Computed values

Y2TeSe [R3m]
functional: DFT-PBEsol
ρ_calc: 6.26 g/cm3
formation energy with respect to competing phases: 16 meV per atom
DOS(EF): 0.14 per eV per atom

Zn3TeSe2 [P3m1, no. 156]
functional: the study of doping limits (r²SCAN, against HSE06's band edges)
VBM-referenced Fermi energy at the hole-doping limit: -0.96 eV
upper limit of the Fermi level under n-type doping, measured down from the CBM: -0.11 eV

ordered Hf0.25Zr0.75SnO3 [Pc, no. 7]
functional: G0W0 with spin-orbit coupling
calculated bandgap energy: 2.25 eV

La18ThTa4PoO42 [Cm], no spin
functional: r²SCANh
calculated bandgap energy: 2.63 eV